Calculated properties

## ZrSSe, 2D slab, 2L, θ = 180°, S atop Zr
optB88-vdW results
remark: doubtful
ionization potential: 6.04 eV